Simulation summary

DFT (r2SCAN) run on Hf3Zr4CN6 (P1, triclinic), neutral Zr vacancy (site 2 of 4), cell size N_atoms = 28 finished: average displacement of first-nearest-neighbor atoms away from the defect site = 0.101 Å, maximum change in position of a host atom = 0.144 Å
DFT (r2SCAN) run on francium copper fluoride Fr2CuF5 (P4/mmm, tetragonal), neutral F vacancy (5-fold site), cell size N_atoms = 32 finished: average displacement of first-nearest-neighbor atoms away from the defect site = 0.218 Å, maximum change in position of a host atom = 0.218 Å
DFT (r2SCAN) run on Zr2Zn3 intermetallic (P4/mbm, tetragonal), neutral Zr vacancy, cell size N_atoms = 30 finished: average displacement of first-nearest-neighbor atoms away from the defect site = -0.043 Å, maximum change in position of a host atom = 0.384 Å
DFT (r2SCAN) run on zirconium vanadium oxide ZrVO4 (P2/c, monoclinic), neutral Zr vacancy, cell size N_atoms = 24 finished: average displacement of first-nearest-neighbor atoms away from the defect site = 0.210 Å, maximum change in position of a host atom = 0.273 Å
DFT (r2SCAN) run on sodium barium ruthenium oxide NaBa3Ru2O9 (P-3m1, trigonal), neutral Na on the Ba site (site 1 of 2), cell size N_atoms = 30 finished: average displacement of first-nearest-neighbor atoms away from the defect site = -0.004 Å, maximum change in position of a host atom = 0.089 Å
DFT (PBEsol) run on Sr2Au3Al4Sb (P-4m2), neutral Au vacancy (4-fold site), 30-atom cell finished: average displacement of first-nearest-neighbor atoms away from the defect site = 0.289 Å, maximum change in position of a host atom = 0.346 Å
r2SCAN+rVV10 run on Mn2Cl2BrI (Cm, monoclinic), neutral I vacancy, cell size N_atoms = 24 finished: average displacement of first-nearest-neighbor atoms away from the defect site = 0.345 Å, maximum change in position of a host atom = 0.515 Å
DFT (r2SCAN) run on La2AsTe (R-3m), neutral As vacancy, 28-atom cell finished: average displacement of first-nearest-neighbor atoms away from the defect site = 0.080 Å, maximum change in position of a host atom = 0.081 Å
DFT (r2SCAN) run on Ti3GaC (Cmmm), neutral Ti-on-Ga antisite, 30-atom cell finished: average displacement of first-nearest-neighbor atoms away from the defect site = 0.008 Å, maximum change in position of a host atom = 0.161 Å
DFT (r2SCAN) run on Hf3AlC2 MAX phase, neutral Al vacancy, cell size N_atoms = 36 finished: average displacement of first-nearest-neighbor atoms away from the defect site = -0.001 Å, maximum change in position of a host atom = 0.052 Å
DFT (r2SCAN) run on Mg2Cd4S3Se3 (P2/m), neutral Mg vacancy, 24-atom cell finished: average displacement of first-nearest-neighbor atoms away from the defect site = 0.093 Å, maximum change in position of a host atom = 0.267 Å
DFT (r2SCAN) run on ZrAuGa (P3m1), neutral Ga vacancy, 54-atom cell finished: average displacement of first-nearest-neighbor atoms away from the defect site = -0.073 Å, maximum change in position of a host atom = 0.160 Å